compound  symmetry  system  method  remark  result
In4AlPSb4  Cm  -  DFT (r2SCAN)  -  lattice parameter a 14.79 Å; lattice parameter b 4.491 Å; cell parameter along the c axis 11.00 Å
BiSc2Te3Y2  Cmmm, No. 65  -  hybrid DFT (HSE06)  -  formation enthalpy -1.27 eV atom⁻¹
Cd6S5Se  P2/m, No. 10  point defect Br(S) (site 3 of 3), 1 out of 10  MACE-MPA-0 (machine-learned potential)  -  substitutional energy -0.58 eV
BaO8P2Si  C2/m, No. 12  point defect S(O) (4-fold site), 1 out of 24  DFT (LDA)  doubtful: it includes the strain energy of another functional's geometry  substitutional energy 3.72 eV